Calculated properties

Formula & Case & Method & Remark & Result \\
\hline
bare Si(100) p(2×2) surface with tilted dimers & C atom (bonded to 3 H and Pt; C-Pt 2.03 Å; one of 2 alike) of intact adsorbed Pt(MeCp)Me3, 0.85 nm⁻² coverage & r2SCAN ΔSCF on r2SCAN+rVV10 geometries & its lab check passed, but had no case like this; partly dissociated, with a bond stretched by over 18%; at best metastable, as a reacted form is lower; less sure, as electrons probably drifted into a level that the hole pulls down & core-level C 1s binding energy (from the vacuum level of the adsorbate-free surface, calibrated to one measured line) 289.44 eV \\
bare Ru(0001) & C atom (bonded to 3 H and C; C-C 1.51 Å) of intact adsorbed Si(OEt)4, coverage 0.99 per nm² & r2SCAN ΔSCF on r2SCAN+rVV10 geometries & its lab check passed, but had no case like this; a charge-transfer final state, so the main line may lie higher & core-level C 1s binding energy (from the Fermi level, calibrated to one measured line) 286.80 eV \\
clean (110) surface of RuAl & C atom (in C8H12Pt; bonded to 2 H and Pt, and to Ru of the surface) of reacted Pt(MeCp)Me3 (split into C8H12Pt (on Al and Ru), CH3 (on Al and Ru) and H (on Ru)), 1.00 nm⁻² coverage & RPBE ΔSCF on r2SCAN+rVV10 geometries & its lab check passed, but had no case like this; other products may be lower & core-level C 1s binding energy (from the Fermi level, calibrated to one measured line) 283.45 eV \\
clean (10-10) surface of AlN & C atom (in C2H5S; bonded to 2 H, C and S) of reacted EtSH (split into C2H5S (on Al) and H (on N)), 1.08 nm⁻² coverage & PBEsol ΔSCF on r2SCAN+rVV10 geometries & its lab check passed, but had no case like this; other products may be lower & core-level C 1s binding energy (from the vacuum level of the adsorbate-free surface, calibrated to one measured line) 289.87 eV \\